Relaxed structures from a DFT study of the reaction SiF4(g) → SiF3* + F* (dissociative adsorption; the two halves go to the two atoms of one dimer) at whichever two nearby dimer atoms give the lowest path (bare Ge and bare Ge) on clean Ge(001)-2×1

They can include metastable forms and reference structures, such as a clean host or a free molecule. Learned potentials proposed many of the starting structures, and made any amorphous part.

A slab (F4Ge112H32Si), relaxed in r2SCAN+rVV10 with the first 64 atoms held:
149
Lattice="16.001 0 0 0 16.001 0 0 0 27.5" pbc="T T F"
H 2 0.829 6
H 6 0.829 6
H 10.001 0.829 6
H 14.001 0.829 6
H 2 3.171 6
H 6 3.171 6
H 10.001 3.171 6
H 14.001 3.171 6
H 2 4.829 6
H 6 4.829 6
H 10.001 4.829 6
H 14.001 4.829 6
H 2 7.171 6
H 6 7.171 6
H 10.001 7.171 6
H 14.001 7.171 6
H 2 8.83 6
H 6 8.83 6
H 10.001 8.83 6
H 14.001 8.83 6
H 2 11.172 6
H 6 11.172 6
H 10.001 11.172 6
H 14.001 11.172 6
H 2 12.83 6
H 6 12.83 6
H 10.001 12.83 6
H 14.001 12.83 6
H 2 15.172 6
H 6 15.172 6
H 10.001 15.172 6
H 14.001 15.172 6
Ge 2 2 7
Ge 6 2 7
Ge 10.001 2 7
Ge 14.001 2 7
Ge 2 6 7
Ge 6 6 7
Ge 10.001 6 7
Ge 14.001 6 7
Ge 2 10.001 7
Ge 6 10.001 7
Ge 10.001 10.001 7
Ge 14.001 10.001 7
Ge 2 14.001 7
Ge 6 14.001 7
Ge 10.001 14.001 7
Ge 14.001 14.001 7
Ge 0 2 8.414
Ge 4 2 8.414
Ge 8.001 2 8.414
Ge 12.001 2 8.414
Ge 0 6 8.414
Ge 4 6 8.414
Ge 8.001 6 8.414
Ge 12.001 6 8.414
Ge 0 10.001 8.414
Ge 4 10.001 8.414
Ge 8.001 10.001 8.414
Ge 12.001 10.001 8.414
Ge 0 14.001 8.414
Ge 4 14.001 8.414
Ge 8.001 14.001 8.414
Ge 12.001 14.001 8.414
Ge 4.064 0 9.824
Ge 7.988 0 9.825
Ge 12.065 0 9.824
Ge 15.989 0.001 9.826
Ge 4.013 4 9.824
Ge 7.938 4 9.823
Ge 12.016 3.998 9.823
Ge 15.937 4 9.823
Ge 4.063 8.001 9.823
Ge 7.988 8.001 9.824
Ge 12.065 8.001 9.823
Ge 15.986 8.002 9.823
Ge 4.013 12.001 9.825
Ge 7.937 12.001 9.824
Ge 12.013 12 9.825
Ge 15.937 12.001 9.824
Ge 2.034 0.005 11.147
Ge 1.967 4.002 11.142
Ge 9.971 3.993 11.14
Ge 2.03 8.006 11.141
Ge 10.034 7.998 11.142
Ge 1.967 12.002 11.146
Ge 9.968 11.995 11.146
Ge 10.033 15.998 11.146
Ge 6.031 0 11.33
Ge 14.032 0.001 11.331
Ge 5.97 4 11.327
Ge 13.971 4 11.33
Ge 6.03 8.001 11.327
Ge 14.031 8.001 11.33
Ge 5.97 12.001 11.33
Ge 13.97 12 11.331
Ge 2.002 2.005 12.538
Ge 10 1.997 12.538
Ge 1.998 6.006 12.523
Ge 10.004 5.993 12.521
Ge 2.001 10.002 12.536
Ge 9.998 9.995 12.538
Ge 2 14.003 12.534
Ge 10.001 13.996 12.532
Ge 6 2.001 12.789
Ge 14.002 2.001 12.793
Ge 6.001 6.001 12.786
Ge 14.001 6.001 12.792
Ge 6.001 10.001 12.789
Ge 14 10 12.792
Ge 6.001 14.002 12.792
Ge 14.001 14.001 12.793
Ge 3.917 1.872 14.131
Ge 11.913 1.875 14.131
Ge 0.089 2.129 14.131
Ge 8.083 2.135 14.132
Ge 0.091 5.867 14.125
Ge 8.096 5.878 14.107
Ge 3.907 6.126 14.109
Ge 11.91 6.134 14.125
Ge 3.917 9.871 14.13
Ge 11.911 9.873 14.132
Ge 0.087 10.128 14.13
Ge 8.084 10.133 14.132
Ge 0.088 13.87 14.13
Ge 8.09 13.876 14.127
Ge 3.913 14.129 14.128
Ge 11.912 14.133 14.129
Ge 8.987 0.006 14.916
Ge 3.018 4.001 14.917
Ge 11.013 4.006 14.915
Ge 0.986 7.996 14.914
Ge 8.984 8.004 14.914
Ge 3.014 12 14.918
Ge 11.012 12.004 14.916
Ge 0.989 15.999 14.915
Ge 3.379 -0.001 15.742
Ge 11.377 0.003 15.742
Ge 0.625 4.001 15.747
Ge 8.621 4.014 15.731
Ge 3.378 7.992 15.729
Ge 11.376 8.001 15.746
Ge 0.623 11.999 15.743
Ge 8.622 12.005 15.742
F 6.698 7.094 17.146
F 5.275 4.97 17.205
Si 6 6.047 18.076
F 7.071 5.359 18.975
F 4.959 6.767 18.985

A slab (F4Ge112H32Si), relaxed in r2SCAN+rVV10 with the first 64 atoms held:
149
Lattice="16.001 0 0 0 16.001 0 0 0 27.5" pbc="T T F"
H 2 0.829 6
H 6 0.829 6
H 10.001 0.829 6
H 14.001 0.829 6
H 2 3.171 6
H 6 3.171 6
H 10.001 3.171 6
H 14.001 3.171 6
H 2 4.829 6
H 6 4.829 6
H 10.001 4.829 6
H 14.001 4.829 6
H 2 7.171 6
H 6 7.171 6
H 10.001 7.171 6
H 14.001 7.171 6
H 2 8.83 6
H 6 8.83 6
H 10.001 8.83 6
H 14.001 8.83 6
H 2 11.172 6
H 6 11.172 6
H 10.001 11.172 6
H 14.001 11.172 6
H 2 12.83 6
H 6 12.83 6
H 10.001 12.83 6
H 14.001 12.83 6
H 2 15.172 6
H 6 15.172 6
H 10.001 15.172 6
H 14.001 15.172 6
Ge 2 2 7
Ge 6 2 7
Ge 10.001 2 7
Ge 14.001 2 7
Ge 2 6 7
Ge 6 6 7
Ge 10.001 6 7
Ge 14.001 6 7
Ge 2 10.001 7
Ge 6 10.001 7
Ge 10.001 10.001 7
Ge 14.001 10.001 7
Ge 2 14.001 7
Ge 6 14.001 7
Ge 10.001 14.001 7
Ge 14.001 14.001 7
Ge 0 2 8.414
Ge 4 2 8.414
Ge 8.001 2 8.414
Ge 12.001 2 8.414
Ge 0 6 8.414
Ge 4 6 8.414
Ge 8.001 6 8.414
Ge 12.001 6 8.414
Ge 0 10.001 8.414
Ge 4 10.001 8.414
Ge 8.001 10.001 8.414
Ge 12.001 10.001 8.414
Ge 0 14.001 8.414
Ge 4 14.001 8.414
Ge 8.001 14.001 8.414
Ge 12.001 14.001 8.414
Ge 4.065 -0.001 9.824
Ge 7.988 0 9.825
Ge 12.066 -0.001 9.824
Ge 15.989 0 9.826
Ge 4.012 4 9.825
Ge 7.936 4.001 9.824
Ge 12.012 4.001 9.826
Ge 15.936 4.001 9.824
Ge 4.064 8 9.822
Ge 7.988 8 9.824
Ge 12.066 8 9.823
Ge 15.986 8 9.823
Ge 4.012 12.001 9.824
Ge 7.937 12.001 9.823
Ge 12.016 12.002 9.823
Ge 15.936 12.001 9.823
Ge 10.034 0.003 11.145
Ge 1.966 3.999 11.145
Ge 9.966 4.004 11.146
Ge 2.031 7.998 11.14
Ge 10.035 8.003 11.142
Ge 1.966 12 11.142
Ge 9.971 12.006 11.139
Ge 2.035 15.999 11.146
Ge 6.032 -0.001 11.33
Ge 14.032 -0.001 11.332
Ge 5.969 4 11.33
Ge 13.969 4.001 11.331
Ge 6.031 7.999 11.327
Ge 14.031 8 11.331
Ge 5.97 12.001 11.327
Ge 13.97 12.001 11.33
Ge 2 1.999 12.536
Ge 10 2.003 12.535
Ge 2.001 6.001 12.533
Ge 9.999 6.005 12.535
Ge 1.998 9.997 12.526
Ge 10.004 10.007 12.523
Ge 2.002 13.998 12.536
Ge 9.999 14.002 12.534
Ge 6 1.999 12.79
Ge 14.001 2 12.791
Ge 6 6 12.79
Ge 14 6.001 12.794
Ge 6.001 9.999 12.783
Ge 14.001 10.001 12.791
Ge 6 14 12.791
Ge 14.002 13.999 12.795
Ge 3.915 1.871 14.129
Ge 11.914 1.871 14.129
Ge 0.086 2.127 14.13
Ge 8.087 2.124 14.128
Ge 0.088 5.87 14.128
Ge 8.084 5.866 14.13
Ge 3.914 6.131 14.127
Ge 11.911 6.132 14.131
Ge 3.91 9.875 14.11
Ge 11.911 9.869 14.126
Ge 0.09 10.133 14.126
Ge 8.094 10.122 14.106
Ge 0.089 13.867 14.132
Ge 8.085 13.865 14.129
Ge 3.915 14.131 14.13
Ge 11.911 14.129 14.129
Ge 3.015 4.001 14.915
Ge 11.013 4 14.914
Ge 0.985 8.002 14.914
Ge 8.983 7.996 14.913
Ge 3.02 12 14.917
Ge 11.013 11.998 14.916
Ge 0.988 15.999 14.915
Ge 8.985 15.995 14.916
Ge 3.378 0.001 15.744
Ge 11.376 0 15.743
Ge 0.624 3.999 15.743
Ge 8.622 3.995 15.742
Ge 3.377 8.009 15.728
Ge 11.375 8.002 15.747
Ge 0.627 11.997 15.748
Ge 8.618 11.986 15.731
F 6.697 8.915 17.128
F 5.212 10.991 17.257
Si 5.986 9.92 18.093
F 4.99 9.149 19.009
F 7.053 10.626 18.982

A slab (F4Ge112H32Si), relaxed in r2SCAN+rVV10 with the first 64 atoms held:
149
Lattice="16.001 0 0 0 16.001 0 0 0 27.5" pbc="T T F"
H 2 0.829 6
H 6 0.829 6
H 10.001 0.829 6
H 14.001 0.829 6
H 2 3.171 6
H 6 3.171 6
H 10.001 3.171 6
H 14.001 3.171 6
H 2 4.829 6
H 6 4.829 6
H 10.001 4.829 6
H 14.001 4.829 6
H 2 7.171 6
H 6 7.171 6
H 10.001 7.171 6
H 14.001 7.171 6
H 2 8.83 6
H 6 8.83 6
H 10.001 8.83 6
H 14.001 8.83 6
H 2 11.172 6
H 6 11.172 6
H 10.001 11.172 6
H 14.001 11.172 6
H 2 12.83 6
H 6 12.83 6
H 10.001 12.83 6
H 14.001 12.83 6
H 2 15.172 6
H 6 15.172 6
H 10.001 15.172 6
H 14.001 15.172 6
Ge 2 2 7
Ge 6 2 7
Ge 10.001 2 7
Ge 14.001 2 7
Ge 2 6 7
Ge 6 6 7
Ge 10.001 6 7
Ge 14.001 6 7
Ge 2 10.001 7
Ge 6 10.001 7
Ge 10.001 10.001 7
Ge 14.001 10.001 7
Ge 2 14.001 7
Ge 6 14.001 7
Ge 10.001 14.001 7
Ge 14.001 14.001 7
Ge 0 2 8.414
Ge 4 2 8.414
Ge 8.001 2 8.414
Ge 12.001 2 8.414
Ge 0 6 8.414
Ge 4 6 8.414
Ge 8.001 6 8.414
Ge 12.001 6 8.414
Ge 0 10.001 8.414
Ge 4 10.001 8.414
Ge 8.001 10.001 8.414
Ge 12.001 10.001 8.414
Ge 0 14.001 8.414
Ge 4 14.001 8.414
Ge 8.001 14.001 8.414
Ge 12.001 14.001 8.414
Ge 4.064 0 9.823
Ge 7.988 0.001 9.824
Ge 12.065 0 9.823
Ge 15.989 0.001 9.825
Ge 4.014 4 9.825
Ge 7.938 4.001 9.824
Ge 12.012 4 9.826
Ge 15.937 4 9.823
Ge 4.064 8 9.823
Ge 7.987 8 9.823
Ge 12.064 8 9.823
Ge 15.989 8.001 9.824
Ge 4.013 12.001 9.824
Ge 7.938 12.001 9.823
Ge 12.014 12 9.824
Ge 15.938 12.001 9.823
Ge 2.034 0.001 11.145
Ge 10.033 -0.001 11.143
Ge 1.968 4.001 11.143
Ge 9.967 3.998 11.148
Ge 2.033 8.002 11.145
Ge 10.031 7.997 11.141
Ge 1.968 12.001 11.144
Ge 9.968 11.997 11.144
Ge 6.031 0.002 11.328
Ge 14.032 0.001 11.329
Ge 5.971 4.002 11.331
Ge 13.97 4 11.33
Ge 6.031 8.001 11.329
Ge 14.032 8.001 11.329
Ge 5.971 12.001 11.329
Ge 13.971 12.002 11.329
Ge 2 2.001 12.534
Ge 10.002 1.996 12.538
Ge 2 6.001 12.533
Ge 10.002 6.001 12.534
Ge 2 10.002 12.535
Ge 10.003 9.994 12.53
Ge 2.001 14.001 12.533
Ge 10.006 13.999 12.529
Ge 6.001 2.001 12.79
Ge 14.001 2 12.791
Ge 6.003 6.003 12.793
Ge 14.002 6.001 12.79
Ge 6.001 10.001 12.788
Ge 14.002 10.001 12.788
Ge 6.001 14.003 12.788
Ge 14.003 14.002 12.791
Ge 3.914 1.873 14.127
Ge 11.915 1.874 14.133
Ge 0.087 2.128 14.128
Ge 8.086 2.133 14.131
Ge 0.088 5.87 14.128
Ge 8.092 5.879 14.131
Ge 3.914 6.132 14.127
Ge 11.916 6.135 14.128
Ge 3.915 9.875 14.127
Ge 11.912 9.873 14.119
Ge 0.086 10.129 14.128
Ge 8.09 10.129 14.123
Ge 0.088 13.87 14.129
Ge 8.092 13.882 14.117
Ge 3.914 14.132 14.127
Ge 11.915 14.139 14.125
Ge 8.989 0.007 14.918
Ge 3.015 4.003 14.914
Ge 11.012 4.005 14.913
Ge 0.987 7.999 14.913
Ge 8.992 8.007 14.927
Ge 3.015 12.004 14.916
Ge 11.019 12.006 14.904
Ge 0.988 15.999 14.914
Ge 3.378 0.002 15.74
Ge 11.379 0.001 15.748
Ge 0.625 3.999 15.741
Ge 8.624 4.005 15.741
Ge 3.377 8.003 15.739
Ge 11.389 8.007 15.745
Ge 0.623 11.999 15.743
Ge 8.621 12.009 15.72
F 11.784 11.638 17.684
F 9.915 10.034 18.371
Si 10.795 11.235 18.834
F 9.903 12.458 19.202
F 11.632 10.813 20.078

A slab (F4Ge112H32Si), relaxed in r2SCAN+rVV10 with the first 64 atoms held:
149
Lattice="16.001 0 0 0 16.001 0 0 0 27.5" pbc="T T F"
H 2 0.829 6
H 6 0.829 6
H 10.001 0.829 6
H 14.001 0.829 6
H 2 3.171 6
H 6 3.171 6
H 10.001 3.171 6
H 14.001 3.171 6
H 2 4.829 6
H 6 4.829 6
H 10.001 4.829 6
H 14.001 4.829 6
H 2 7.171 6
H 6 7.171 6
H 10.001 7.171 6
H 14.001 7.171 6
H 2 8.83 6
H 6 8.83 6
H 10.001 8.83 6
H 14.001 8.83 6
H 2 11.172 6
H 6 11.172 6
H 10.001 11.172 6
H 14.001 11.172 6
H 2 12.83 6
H 6 12.83 6
H 10.001 12.83 6
H 14.001 12.83 6
H 2 15.172 6
H 6 15.172 6
H 10.001 15.172 6
H 14.001 15.172 6
Ge 2 2 7
Ge 6 2 7
Ge 10.001 2 7
Ge 14.001 2 7
Ge 2 6 7
Ge 6 6 7
Ge 10.001 6 7
Ge 14.001 6 7
Ge 2 10.001 7
Ge 6 10.001 7
Ge 10.001 10.001 7
Ge 14.001 10.001 7
Ge 2 14.001 7
Ge 6 14.001 7
Ge 10.001 14.001 7
Ge 14.001 14.001 7
Ge 0 2 8.414
Ge 4 2 8.414
Ge 8.001 2 8.414
Ge 12.001 2 8.414
Ge 0 6 8.414
Ge 4 6 8.414
Ge 8.001 6 8.414
Ge 12.001 6 8.414
Ge 0 10.001 8.414
Ge 4 10.001 8.414
Ge 8.001 10.001 8.414
Ge 12.001 10.001 8.414
Ge 0 14.001 8.414
Ge 4 14.001 8.414
Ge 8.001 14.001 8.414
Ge 12.001 14.001 8.414
Ge 4.049 0.003 9.815
Ge 7.981 0 9.821
Ge 15.986 0.002 9.82
Ge 4.017 4.001 9.83
Ge 7.943 4 9.831
Ge 12.017 3.995 9.825
Ge 15.938 4.001 9.825
Ge 4.05 7.996 9.817
Ge 7.98 8.003 9.827
Ge 12.051 8.009 9.836
Ge 15.985 7.998 9.823
Ge 4.012 12 9.821
Ge 7.956 11.999 9.824
Ge 12.038 12.002 9.814
Ge 15.942 12 9.825
Ge 12.058 15.997 9.827
Ge 2.026 0.003 11.144
Ge 10.017 0.006 11.15
Ge 1.968 4.005 11.148
Ge 2.027 7.997 11.147
Ge 1.972 11.997 11.148
Ge 10.002 11.992 11.132
Ge 9.979 4.004 11.151
Ge 10.008 7.997 11.169
Ge 6.016 0.022 11.308
Ge 14.034 0.005 11.324
Ge 5.976 4.013 11.34
Ge 13.971 4.004 11.331
Ge 6.013 7.973 11.313
Ge 14.031 7.992 11.326
Ge 5.981 11.994 11.313
Ge 13.979 11.994 11.338
Ge 2 2.001 12.535
Ge 2.002 6.002 12.546
Ge 9.986 5.988 12.541
Ge 1.998 9.997 12.538
Ge 2.002 14.002 12.53
Ge 10.078 13.983 12.514
Ge 10.011 1.999 12.551
Ge 10.066 10.032 12.555
Ge 5.948 14.013 12.74
Ge 5.992 2.005 12.791
Ge 14.004 2.002 12.789
Ge 6.016 6.003 12.822
Ge 13.98 5.999 12.796
Ge 5.951 9.983 12.75
Ge 13.998 9.981 12.79
Ge 14.02 14.013 12.78
Ge 8.047 9.866 14.046
Ge 8.047 14.033 14.042
Ge 3.908 1.879 14.132
Ge 11.926 1.889 14.143
Ge 0.087 2.132 14.131
Ge 8.075 2.168 14.139
Ge 0.073 5.869 14.126
Ge 8.133 5.919 14.115
Ge 3.918 6.141 14.145
Ge 11.896 6.164 14.138
Ge 3.904 9.858 14.141
Ge 0.082 10.124 14.123
Ge 0.096 13.872 14.126
Ge 3.903 14.138 14.134
Ge 11.942 14.148 14.117
Ge 11.933 9.805 14.151
Ge 0.988 0.003 14.916
Ge 9.078 0.081 14.918
Ge 3.012 4.012 14.921
Ge 11.004 4.023 14.899
Ge 0.976 7.995 14.912
Ge 8.908 11.947 14.91
Ge 3.018 11.997 14.911
Ge 11.432 11.985 15.174
Ge 8.861 7.938 15.341
Ge 0.619 4.003 15.744
Ge 8.622 4.039 15.726
Ge 0.626 11.996 15.739
Ge 3.38 0.01 15.751
Ge 11.447 -0.001 15.757
Ge 3.362 7.997 15.769
Ge 11.404 7.987 15.836
F 11.709 12.026 16.91
F 6.328 6.868 17.142
Si 7.432 8.006 17.223
F 6.632 9.374 17.315
F 8.152 7.822 18.618

A slab (F4Ge112H32Si), relaxed in r2SCAN+rVV10 with the first 64 atoms held:
149
Lattice="16.001 0 0 0 16.001 0 0 0 27.5" pbc="T T F"
H 2 0.829 6
H 6 0.829 6
H 10.001 0.829 6
H 14.001 0.829 6
H 2 3.171 6
H 6 3.171 6
H 10.001 3.171 6
H 14.001 3.171 6
H 2 4.829 6
H 6 4.829 6
H 10.001 4.829 6
H 14.001 4.829 6
H 2 7.171 6
H 6 7.171 6
H 10.001 7.171 6
H 14.001 7.171 6
H 2 8.83 6
H 6 8.83 6
H 10.001 8.83 6
H 14.001 8.83 6
H 2 11.172 6
H 6 11.172 6
H 10.001 11.172 6
H 14.001 11.172 6
H 2 12.83 6
H 6 12.83 6
H 10.001 12.83 6
H 14.001 12.83 6
H 2 15.172 6
H 6 15.172 6
H 10.001 15.172 6
H 14.001 15.172 6
Ge 2 2 7
Ge 6 2 7
Ge 10.001 2 7
Ge 14.001 2 7
Ge 2 6 7
Ge 6 6 7
Ge 10.001 6 7
Ge 14.001 6 7
Ge 2 10.001 7
Ge 6 10.001 7
Ge 10.001 10.001 7
Ge 14.001 10.001 7
Ge 2 14.001 7
Ge 6 14.001 7
Ge 10.001 14.001 7
Ge 14.001 14.001 7
Ge 0 2 8.414
Ge 4 2 8.414
Ge 8.001 2 8.414
Ge 12.001 2 8.414
Ge 0 6 8.414
Ge 4 6 8.414
Ge 8.001 6 8.414
Ge 12.001 6 8.414
Ge 0 10.001 8.414
Ge 4 10.001 8.414
Ge 8.001 10.001 8.414
Ge 12.001 10.001 8.414
Ge 0 14.001 8.414
Ge 4 14.001 8.414
Ge 8.001 14.001 8.414
Ge 12.001 14.001 8.414
Ge 4.066 0 9.824
Ge 7.993 0 9.83
Ge 12.063 0 9.827
Ge 15.989 0 9.827
Ge 4.016 4 9.825
Ge 7.937 3.998 9.822
Ge 12.015 3.997 9.82
Ge 15.946 3.999 9.82
Ge 4.064 8 9.827
Ge 7.977 8 9.822
Ge 12.049 8 9.824
Ge 15.992 8.001 9.824
Ge 4.016 12.001 9.825
Ge 7.937 12.003 9.822
Ge 12.016 12.003 9.82
Ge 15.946 12.003 9.82
Ge 2.034 0.001 11.146
Ge 1.972 4.002 11.146
Ge 9.972 3.995 11.137
Ge 2.033 8.001 11.149
Ge 10.015 8 11.145
Ge 1.971 12 11.146
Ge 9.973 12.001 11.135
Ge 10.038 -0.002 11.161
Ge 6.032 0 11.332
Ge 14.03 0.001 11.332
Ge 5.971 4.004 11.333
Ge 13.977 3.991 11.317
Ge 6.028 8.001 11.34
Ge 14.024 8.001 11.314
Ge 5.971 11.999 11.333
Ge 13.977 12.011 11.317
Ge 2.001 2.002 12.534
Ge 9.997 2.007 12.546
Ge 1.997 6 12.538
Ge 9.953 5.988 12.508
Ge 1.997 10.002 12.539
Ge 9.952 10.011 12.51
Ge 2.001 14 12.534
Ge 9.997 13.989 12.542
Ge 5.998 2.002 12.792
Ge 14.005 2.002 12.792
Ge 6.006 5.996 12.804
Ge 14.029 5.996 12.763
Ge 6.006 10.006 12.802
Ge 14.028 10.007 12.762
Ge 5.999 14 12.793
Ge 14.005 14.001 12.793
Ge 11.911 6.013 14.032
Ge 11.91 9.994 14.033
Ge 3.911 1.875 14.131
Ge 11.919 1.867 14.137
Ge 0.089 2.13 14.13
Ge 8.079 2.134 14.141
Ge 0.089 5.87 14.136
Ge 8.106 5.866 14.125
Ge 3.911 6.134 14.133
Ge 3.912 9.871 14.132
Ge 0.088 10.129 14.135
Ge 8.104 10.136 14.125
Ge 0.09 13.868 14.131
Ge 8.083 13.87 14.136
Ge 3.912 14.129 14.131
Ge 11.918 14.141 14.136
Ge 0.989 -0.002 14.916
Ge 8.985 0.002 14.911
Ge 3.01 4.005 14.92
Ge 0.978 8 14.93
Ge 3.012 12 14.921
Ge 10.965 3.956 14.955
Ge 10.965 12.052 14.955
Ge 8.686 8.002 15.223
Ge 11.201 8.003 15.281
Ge 3.378 0.002 15.743
Ge 11.374 0.003 15.744
Ge 0.616 3.998 15.751
Ge 8.577 4.007 15.769
Ge 3.375 8.003 15.755
Ge 0.617 12 15.752
Ge 8.577 11.998 15.769
F 8.184 8 16.91
F 13.956 7.998 16.955
Si 12.404 8.002 17.293
F 12.144 6.731 18.191
F 12.15 9.279 18.186

A slab (F4Ge112H32Si), relaxed in r2SCAN+rVV10 with the first 64 atoms held:
149
Lattice="16.001 0 0 0 16.001 0 0 0 27.5" pbc="T T F"
H 2 0.829 6
H 6 0.829 6
H 10.001 0.829 6
H 14.001 0.829 6
H 2 3.171 6
H 6 3.171 6
H 10.001 3.171 6
H 14.001 3.171 6
H 2 4.829 6
H 6 4.829 6
H 10.001 4.829 6
H 14.001 4.829 6
H 2 7.171 6
H 6 7.171 6
H 10.001 7.171 6
H 14.001 7.171 6
H 2 8.83 6
H 6 8.83 6
H 10.001 8.83 6
H 14.001 8.83 6
H 2 11.172 6
H 6 11.172 6
H 10.001 11.172 6
H 14.001 11.172 6
H 2 12.83 6
H 6 12.83 6
H 10.001 12.83 6
H 14.001 12.83 6
H 2 15.172 6
H 6 15.172 6
H 10.001 15.172 6
H 14.001 15.172 6
Ge 2 2 7
Ge 6 2 7
Ge 10.001 2 7
Ge 14.001 2 7
Ge 2 6 7
Ge 6 6 7
Ge 10.001 6 7
Ge 14.001 6 7
Ge 2 10.001 7
Ge 6 10.001 7
Ge 10.001 10.001 7
Ge 14.001 10.001 7
Ge 2 14.001 7
Ge 6 14.001 7
Ge 10.001 14.001 7
Ge 14.001 14.001 7
Ge 0 2 8.414
Ge 4 2 8.414
Ge 8.001 2 8.414
Ge 12.001 2 8.414
Ge 0 6 8.414
Ge 4 6 8.414
Ge 8.001 6 8.414
Ge 12.001 6 8.414
Ge 0 10.001 8.414
Ge 4 10.001 8.414
Ge 8.001 10.001 8.414
Ge 12.001 10.001 8.414
Ge 0 14.001 8.414
Ge 4 14.001 8.414
Ge 8.001 14.001 8.414
Ge 12.001 14.001 8.414
Ge 4.063 0 9.823
Ge 7.99 0 9.828
Ge 12.062 0 9.826
Ge 15.987 0 9.827
Ge 4.016 3.999 9.825
Ge 7.942 4 9.826
Ge 12.016 3.996 9.82
Ge 15.947 3.999 9.821
Ge 4.062 8 9.826
Ge 7.977 8.001 9.822
Ge 12.047 8 9.823
Ge 15.99 8.001 9.827
Ge 4.016 12.001 9.825
Ge 7.942 12.002 9.825
Ge 12.016 12.004 9.82
Ge 15.946 12.003 9.821
Ge 2.032 0.001 11.145
Ge 1.973 4.002 11.147
Ge 9.978 3.998 11.144
Ge 10.016 8 11.146
Ge 1.972 11.999 11.147
Ge 9.978 12 11.143
Ge 10.036 -0.001 11.157
Ge 2.033 8.001 11.152
Ge 6.029 0 11.329
Ge 14.028 0 11.334
Ge 5.972 4.004 11.331
Ge 13.976 3.99 11.317
Ge 6.025 8.001 11.336
Ge 14.019 8.001 11.318
Ge 5.972 11.998 11.331
Ge 13.975 12.012 11.317
Ge 2 2.001 12.535
Ge 9.996 2.004 12.546
Ge 2.001 5.999 12.541
Ge 9.964 5.993 12.515
Ge 2.001 10.002 12.543
Ge 9.963 10.007 12.517
Ge 2.001 14.001 12.533
Ge 9.996 13.994 12.543
Ge 5.995 2 12.788
Ge 14.003 2.002 12.796
Ge 6.005 5.996 12.799
Ge 14.024 5.994 12.766
Ge 6.004 10.005 12.797
Ge 14.023 10.009 12.765
Ge 5.996 14.001 12.789
Ge 14.003 14 12.798
Ge 3.911 1.874 14.13
Ge 11.915 1.857 14.142
Ge 0.09 2.129 14.132
Ge 8.076 2.131 14.135
Ge 0.089 5.866 14.135
Ge 8.107 5.887 14.11
Ge 11.915 5.987 14.063
Ge 3.916 6.134 14.136
Ge 3.917 9.87 14.136
Ge 11.914 10.019 14.064
Ge 0.087 10.132 14.135
Ge 8.104 10.115 14.112
Ge 0.091 13.868 14.131
Ge 8.079 13.871 14.133
Ge 3.91 14.13 14.13
Ge 11.914 14.15 14.141
Ge 8.98 0.002 14.918
Ge 10.94 3.937 14.947
Ge 3.015 4.005 14.919
Ge 0.982 7.999 14.915
Ge 3.014 11.999 14.919
Ge 10.941 12.07 14.949
Ge 0.989 15.999 14.915
Ge 11.13 8.003 15.24
Ge 8.636 8.001 15.258
Ge 3.378 0.001 15.742
Ge 11.372 0.003 15.755
Ge 0.622 3.996 15.752
Ge 8.556 4.015 15.752
Ge 3.37 8.002 15.756
Ge 0.621 12.002 15.751
Ge 8.556 11.988 15.754
F 11.711 8.002 16.9
Si 8.039 7.989 17.532
F 6.463 7.955 17.685
F 8.596 6.728 18.302
F 8.543 9.272 18.302
